## TaRh (P21/m)
r2SCAN+rVV10 results
electronic density of states near the Fermi level (within about 0.2 eV): 0.612 states/eV per atom
mean magnitude of the group velocity on the Fermi surface: 5.011 10⁵ m/s

## δ-Pd2Al3
N12 results
electronic density of states near the Fermi level (within about 0.2 eV): 0.248 states/eV per atom

## Ca5Au4Ga (P4/mmm), lattice fixed to that of Ca5Au4Mg
HSE06 results
remark: doubtful
electronic density of states near the Fermi level (within about 0.2 eV): 0.485 states/eV per atom

## FeTi2Si2 (Immm), shear strain of +1.5% between the [001] and [010] directions
r2SCAN+rVV10 results
electronic density of states near the Fermi level (within about 0.2 eV): 0.684 states/eV per atom

## Cs2CuTlF6 (Fm-3m), lattice fixed to that of Rb2CuTlF6
r2SCAN results
electronic density of states near the Fermi level (within about 0.2 eV): 0.344 states/eV per atom
spin polarization ratio near the Fermi energy: -62.53 %
max. atomic spin moment m_s: 0.553 Bohr magnetons

## Cr2Rh3 (I4/mmm), shear strain of +4.5% between the [110] and [001] directions
PBEsol results
electronic density of states near the Fermi level (within about 0.2 eV): 0.976 states/eV per atom
E_strained − E_unstrained: 14.48 meV/atom
shear stress: 8.050 GPa

## YNi2Ga (P63/mmc)
LDA results
electronic density of states near the Fermi level (within about 0.2 eV): 0.559 states/eV per atom

## Ti4Si3Ge (P2/m), +1.5% uniaxial strain along [100]
r2SCAN results
electronic density of states near the Fermi level (within about 0.2 eV): 0.516 states/eV per atom
E_strained − E_unstrained: 1.338 meV/atom
longitudinal stress in uniaxial tension (+) or compression (−): 1.698 GPa

## ordered Hf0.5Zr0.5WC2 (P2/m)
r2SCAN results
electronic density of states near the Fermi level (within about 0.2 eV): 0.263 states/eV per atom
isotropic shear modulus μ (Hill approximation): 217.5 GPa
VRH-averaged elastic modulus E: 528.9 GPa
Poisson's ratio from the Hill-averaged bulk and shear moduli: 0.216
polycrystalline P-wave velocity: 6.927 km s⁻¹
S-wave velocity of the polycrystalline material: 4.169 km s⁻¹

## Pt5CuZn4 (P4/mmm)
PBEsol results
electronic density of states near the Fermi level (within about 0.2 eV): 0.272 states/eV per atom

## Au4Ag4Sn (I4/mmm)
r2SCAN results
electronic density of states near the Fermi level (within about 0.2 eV): 0.260 states/eV per atom

## PtCoO2 (R-3m)
rSCAN results
electronic density of states near the Fermi level (within about 0.2 eV): 0.128 states/eV per atom

## PbSi7C2 (Cm)
LDA results
electronic density of states near the Fermi level (within about 0.2 eV): 0.068 states/eV per atom

## MgLa2CoC (P4/mmm), at 2 gigapascals
HSE06 results
electronic density of states near the Fermi level (within about 0.2 eV): 0.502 states/eV per atom

## Zr2FeSi2 (C2/m), -0.5% uniaxial strain along [001]
r2SCAN results
electronic density of states near the Fermi level (within about 0.2 eV): 0.477 states/eV per atom
E_strained − E_unstrained: 0.290 meV/atom
longitudinal stress in uniaxial tension (+) or compression (−): -1.271 GPa

## GdCuSi (P63/mmc)
r2SCAN results
electronic density of states near the Fermi level (within about 0.2 eV): 0.316 states/eV per atom
spin polarization ratio near the Fermi energy: 63.01 %
max. atomic spin moment m_s: 6.824 Bohr magnetons

## Nb3B4 (Immm), +3% shear strain between [010] and [100]
r2SCAN results
electronic density of states near the Fermi level (within about 0.2 eV): 0.278 states/eV per atom
E_strained − E_unstrained: 7.404 meV/atom
shear stress: 7.574 GPa

## Ni5Cu (P-6m2), (0001) in-plane biaxial strain of +1.5%, no out-of-plane cell relaxation
vdW-DF2 results
electronic density of states near the Fermi level (within about 0.2 eV): 1.746 states/eV per atom
spin polarization ratio near the Fermi energy: -77.44 %
max. atomic spin moment m_s: 0.590 Bohr magnetons

## Ba2SbGeAs (P21/m), lattice fixed to that of Ba2SbSnAs
r2SCAN results
remark: doubtful
electronic density of states near the Fermi level (within about 0.2 eV): 0.089 states/eV per atom

## cubic Laves phase PuPt2
HISS results
electronic density of states near the Fermi level (within about 0.2 eV): 0.664 states/eV per atom
spin polarization ratio near the Fermi energy: 61.49 %
max. atomic spin moment m_s: 4.984 Bohr magnetons

## GdPd2Si2 (I4/mmm), -3% uniaxial strain along [001]
optPBE-vdW results
electronic density of states near the Fermi level (within about 0.2 eV): 0.527 states/eV per atom
spin polarization ratio near the Fermi energy: -17.46 %
max. atomic spin moment m_s: 6.772 Bohr magnetons
E_strained − E_unstrained: 4.982 meV/atom
longitudinal stress in uniaxial tension (+) or compression (−): -3.059 GPa

## ordered Cd0.5Hg0.5Se (P4/mmm), lattice fixed to that of CdHgS2
r2SCAN+D3(BJ) results
electronic density of states near the Fermi level (within about 0.2 eV): 0.262 states/eV per atom
mean magnitude of the group velocity on the Fermi surface: 6.205 10⁵ m/s

## Ag7Cu (P4/mmm), (110) in-plane biaxial strain of +2%, no out-of-plane cell relaxation
vdW-DF-cx results
electronic density of states near the Fermi level (within about 0.2 eV): 0.287 states/eV per atom

## IrCu4Ag (P3m1), +1% uniaxial strain along [11-20]
BEEF-vdW results
remark: doubtful: the average over energy may be far from the value at the Fermi level itself, and can even change the other way
electronic density of states near the Fermi level (within about 0.2 eV): 0.561 states/eV per atom